Computed values

Q: What does r2SCAN-D4/SMD//B3LYP-D4 with no outer waters and a literature proton hydration energy give for the formation of [In(C10H12N2O8)(H2O)2]⁻ from [In(C10H13N2O8)(H2O)] and H2O in aqueous solution with release of H⁺ (ligand, in any protonation state: ethylenediaminetetraacetate) (remark: the same calculation in ωB97M-V/SMD missed its lab check; the method's mean absolute error on like measurements is 4.0 log units)?
A: The pKa at 25 °C is 2.2.

Q: What does PBE0-D3(BJ)/SMD//B3LYP-D4 with no outer waters and a literature proton hydration energy give for the aqueous equilibrium [Ga(C2H3N3)2(H2O)4]³⁺ ⇌ [Ga(C2H3N3)2(OH)(H2O)3]²⁺ + H⁺ (ligand, in any protonation state: 1,2,4-triazole) (remark: the same calculation in ωB97M-V/SMD missed its lab check; the method's mean absolute error on like measurements is 4.1 log units)?
A: The pKa at 25 °C is -0.4.

Task: estimate the ωB97M-V/SMD//B3LYP-D4 with 12 explicit outer waters result for the deprotonation of [ScCl(H2O)5]²⁺ in water to give [ScCl(OH)(H2O)4]⁺ and H⁺ (remark: this method missed its lab check; the method's mean absolute error on like measurements is 1.6 log units).
Answer: pKa at 25 °C 3.6 and standard Gibbs energy of reaction at 25 °C 20.7 kJ/mol

Q: What does ωB97M-V/SMD//B3LYP-D4 with 12 explicit outer waters give for the aqueous-phase deprotonation step [Ta(C6H4O2)2(OH)(H2O)2] → [Ta(C6H4O2)2(OH)2]⁻ + H2O + H⁺ (ligand, in any protonation state: catecholate) (remark: this method missed its lab check; the method's mean absolute error on like measurements is 1.6 log units)?
A: The pKa at 25 °C is 1.8 and the standard Gibbs energy of reaction at 25 °C is 10.4 kJ/mol.

Task: estimate the DLPNO-CCSD(T)/CBS//B3LYP-D4 plus ωB97M-V/SMD solvation with no outer waters and a literature proton hydration energy result for the deprotonation of [Y(C2H4NO2)(H2O)6]²⁺ in water to give [Y(C2H4NO2)(OH)(H2O)5]⁺ and H⁺ (ligand, in any protonation state: glycinate) (remark: the same calculation in ωB97M-V/SMD missed its lab check; the method's mean absolute error on like measurements is 4.4 log units).
Answer: pKa at 25 °C 9.4

Q: What does ωB97M-V/SMD//B3LYP-D4 with 12 explicit outer waters give for the loss of H⁺ from [Ca(C2HO4)(H2O)6]⁺ to give [Ca(C2O4)(H2O)6] in water (ligand, in any protonation state: oxalate) (remark: this method missed its lab check; the method's mean absolute error on like measurements is 1.6 log units)?
A: The pKa at 25 °C is 2.3 and the standard Gibbs energy of reaction at 25 °C is 13.1 kJ/mol.

Task: estimate the PBE0-D3(BJ)/SMD//B3LYP-D4 with no outer waters and a literature proton hydration energy result for the formation of [TaO(C2H3O2)2(OH)2(H2O)]⁻ from [Ta(C2H3O2)2(OH)3] and H2O in aqueous solution with release of H⁺ (ligand, in any protonation state: acetate) (remark: the same calculation in ωB97M-V/SMD missed its lab check; the method's mean absolute error on like measurements is 4.1 log units).
Answer: pKa at 25 °C 4.6

Q: What does DLPNO-CCSD(T)/CBS//B3LYP-D4 plus ωB97M-V/SMD solvation with no outer waters and a literature proton hydration energy give for the aqueous equilibrium [Ag(SO4)(H2O)3]⁻ ⇌ [Ag(SO4)(OH)]²⁻ + 2 H2O + H⁺ (ligand, in any protonation state: sulfate) (remark: the same calculation in ωB97M-V/SMD missed its lab check; the method's mean absolute error on like measurements is 4.4 log units; a structure keeps a stray imaginary mode)?
A: The pKa at 25 °C is 10.6.

Task: estimate the LC-ωPBE-D3(BJ)/SMD//B3LYP-D4 with no outer waters and a literature proton hydration energy result for the dissociation of aqueous [Fe(C6H6O7)(H2O)3] into H⁺ and [Fe(C6H5O7)(H2O)3]⁻ (ligand, in any protonation state: citrate) (remark: the same calculation in ωB97M-V/SMD missed its lab check; the method's mean absolute error on like measurements is 4.1 log units).
Answer: pKa at 25 °C 5.4

Task: estimate the PBE0-D3(BJ)/SMD//B3LYP-D4 with no outer waters and a literature proton hydration energy result for the aqueous equilibrium [Cr(C6H5O7)(H2O)3] ⇌ [Cr(C6H5O7)(OH)(H2O)2]⁻ + H⁺ (ligand, in any protonation state: citrate) (remark: the same calculation in ωB97M-V/SMD missed its lab check; the method's mean absolute error on like measurements is 4.1 log units).
Answer: pKa at 25 °C 7.4

Task: estimate the r2SCAN-D4/SMD//B3LYP-D4 with no outer waters and a literature proton hydration energy result for the aqueous deprotonation with ligand loss [Pb(C2H4NO2)(H2O)3]⁺ → [Pb(C2H4NO2)(OH)(H2O)] + H2O + H⁺ (ligand, in any protonation state: glycinate) (remark: the same calculation in ωB97M-V/SMD missed its lab check; the method's mean absolute error on like measurements is 4.0 log units).
Answer: pKa at 25 °C 7.1